Simulation summary

Formula & Symmetry & Case & Method & Remark & Result \\
\hline
cubic RbLiTa2O6 & Fm-3m, cubic & pressure: 2.5 GPa & PET-OMat-S (machine-learned potential) & - & longitudinal speed of sound in a polycrystal 7.087 km/s; transverse speed of sound in a polycrystal 4.086 km/s; elastic Debye temperature 577.7 K \\
cubic NiSi2 & Fm-3m, cubic & - & DFT (PBE) & without LO-TO splitting & highest zone-center phonon 313 cm-1 \\